Calculated properties

1. AlF6LiMg in P321, #150: DFT-r2SCAN bulk/shear modulus ratio 1.72, compressional wave velocity 6.94 km s⁻¹, shear-wave speed cs 3.97 km s⁻¹, mean sound velocity vm 4.41 km s⁻¹, TD 611 K, minimum phonon thermal conductivity 1.8 W/(m·K)
2. Co2FeO6Pa in R3, #146: r²SCAN+U CBM effective mass 11.00 mₑ
3. C4FeLu2 in Ibam, #72: DFT-r2SCAN EFG tensor eigenvalue Vzz for Lu 11.1 ×10²¹ V/m², η of the EFG at Lu 0.17, magnitude of the Lu quadrupole coupling constant 936 MHz, highest ν_NQR(Lu) 200 MHz, EFG tensor eigenvalue Vzz for Fe -7.84 ×10²¹ V/m², η of the EFG at Fe 0.44
4. CaPdSr3 in C2/m, #12: DFT-r2SCAN magnitude of the Pd quadrupole coupling constant 13.9 MHz, highest ν_NQR(Pd) 3.93 MHz
5. LaPtAuIn2 in P4/nmm: DFT-r2SCAN C_abs/V of a small sphere in water (400–700 nm) 24 μm²/μm³, C_abs/V of a small sphere in water (700–1350 nm) 5.9 μm²/μm³
6. BF4Tl in Pnma, #62: DFT-r2SCAN EFG tensor eigenvalue Vzz for Tl -2.51 ×10²¹ V/m², η of the EFG at Tl 0.23, EFG tensor eigenvalue Vzz for B -0.174 ×10²¹ V/m², η of the EFG at B 0.61, magnitude of the B quadrupole coupling constant 0.171 MHz, highest ν_NQR(B) 0.091 MHz
7. As2Ga2O7Sr in R32, #155: r²SCAN shifted to the HSE06 gap n(E ⊥ c) at 589 nm 1.81, index of refraction for c-polarized light (589 nm) 1.73
8. Ac2LiNaTe4 in P2/m, #10: r²SCAN+rVV10 shifted to the HSE06 gap zero-frequency electronic refractive index 2.54, electronic part of the relative permittivity (εel) 6.47, refractive index n (λ = 589 nm) 2.82, birefringence in the long-wavelength limit 0.074, birefringence at 589 nm 0.094, photon energy hν at the 1 per micron onset of direct absorption 2.73 eV
9. BaBr8Rb6 in Fm-3m, #225: r²SCAN+rVV10 E_form -2.06 eV/atom
10. MoNb2Zr in P4/mmm, #123: DFT-r2SCAN average Bader charge of Zr 0.72 e, average Bader charge of Nb -0.03 e, average Bader charge of Mo -0.66 e
11. GaNi3Y4 in Pmm2, #25: DFT-r2SCAN density of electronic states at εF 0.62 per eV per atom
12. O3Ti2 in Cc, #9: r²SCAN+U effective hole mass along a direction tilted 12° from the c axis 2.6 mₑ, effective mass of holes in the b direction 3.3 mₑ, hole effective mass at 12° from the normal to the bc plane 9.9 mₑ